First-principles data

When trigonal NiCuSb2 (10-10) [P-3m1] (thickness t = 3.5 Å) is calculated with LDA, the density of states N(E) averaged over approximately E_F ± 0.2 eV is 0.507 states/eV per atom.
When trigonal La2Pd6In (10-11) [P-3m1] (thickness t = 7.7 Å) is calculated with HSE, the density of states N(E) averaged over approximately E_F ± 0.2 eV is 0.320 states/eV per atom.
When tetragonal LaSc2Ga2 (100) [I4/mmm] (thickness t = 8.8 Å) is calculated with LDA, the density of states N(E) averaged over approximately E_F ± 0.2 eV is 1.213 states/eV per atom.
We ran BEEF-vdW on TaSn2SSe5 [Cm] and found that its density of states N(E) averaged over approximately E_F ± 0.2 eV is 0.207 states/eV per atom.
When tetragonal BaAg2Al2 (100) [P4/nmm] (thickness t = 9.2 Å) is calculated with r2SCAN+SOC, the density of states N(E) averaged over approximately E_F ± 0.2 eV is 0.623 states/eV per atom.
When tetragonal PuSbTe (100) [P4/nmm] (thickness t = 4.3 Å) is calculated with GGA-PBEsol, the density of states N(E) averaged over approximately E_F ± 0.2 eV is 3.642 states/eV per atom, the spin polarisation near the Fermi level is 94.73 % and the maximum site-projected spin moment is 4.919 μB.
When tetragonal Fe2Co2Pd (110) [I4/mmm] (thickness t = 7.9 Å) is calculated with GGA-PBEsol, the density of states N(E) averaged over approximately E_F ± 0.2 eV is 0.866 states/eV per atom, the spin polarisation near the Fermi level is -57.53 % and the maximum site-projected spin moment is 2.807 μB.
We ran GGA-PBEsol on hexagonal Zr3FeAl3Si2 (10-10) [P-62m] (thickness t = 22.8 Å) and found that its density of states N(E) averaged over approximately E_F ± 0.2 eV is 0.592 states/eV per atom.
When the (10-10) surface of La3Rh2CuIn3 [P-62m] (6.5 Å film) is calculated with HSEsol, the density of states N(E) averaged over approximately E_F ± 0.2 eV is 0.507 states/eV per atom.
When tetragonal CrPd8 (110) [I4/mmm] (thickness t = 11.6 Å) is calculated with HSE (remark: not the ground state), the density of states N(E) averaged over approximately E_F ± 0.2 eV is 0.577 states/eV per atom, the spin polarisation near the Fermi level is 53.67 % and the maximum site-projected spin moment is 3.583 μB.
We ran rev-vdW-DF2 on a (110)-oriented film of FeSi (≈14 Å thick, Fe → Os substitution at the outermost Fe sites) and found that its density of states N(E) averaged over approximately E_F ± 0.2 eV is 0.376 states/eV per atom.
When tetragonal Zr4IrGa (100) [I422] (thickness t = 16.5 Å) is calculated with r2SCAN-L, the density of states N(E) averaged over approximately E_F ± 0.2 eV is 1.024 states/eV per atom.